Calculated properties

| Formula | Space group | Case | Functional | Remark | Electron affinity (EA) [eV] | expt. |
|---|---|---|---|---|---|---|
| Hg$_2$SeTe | No. 156 | (11$\bar{2}$0) surface plane, slab thickness = 9.1 Å | LDA | - | 4.89 | - |
| Pb$_2$SSe | No. 166 | (11$\bar{2}$0) surface plane, slab thickness = 4.2 Å | LAK | - | 2.96 | - |
| wurtzite GeC | P63mc | (10-10) surface, 5.6 Å film, hydrogen-capped | LDA | - | 1.64 | - |
| NaCl-type barium monosulfide | - | (110) surface plane, slab thickness = 11.2 Å | PBE | - | 1.86 | BaS (cubic, Fm-3m): electron affinity 0.84 eV (800 K) |
| Ag2CeYSe4 | C2/m | (100) surface, 12.3 Å film | PBE0 | - | 2.88 | - |
| magnesium germanium diphosphide | No. 122 | (110) surface plane, slab thickness = 4.1 Å | r2SCAN | - | 4.25 | - |
| Bi$_2$ScSbTe$_6$ | - | freestanding sheet | PBE | doubtful | 3.84 | - |
| CdCl2 | R-3m | sheet, 5 layers | PBEsol+D3(BJ) | - | 4.51 | - |
| Zn2PI | R3m | (11-20) surface, 6.0 Å film | HSE06@PBE | - | 3.33 | - |
| hexagonal diamond elemental silicon | No. 194 | (11$\bar{2}$0) surface plane, H-capped slab of thickness 3.8 Å | HSE06@PBE | - | 2.25 | - |
| plumbous oxide | No. 129 | freestanding sheet, 1L nanosheet | rVV10 | - | 2.25 | - |
| CdGePAs | No. 160 | (11$\bar{2}$0) surface plane, slab thickness = 4.1 Å | PBEsol | - | 4.36 | - |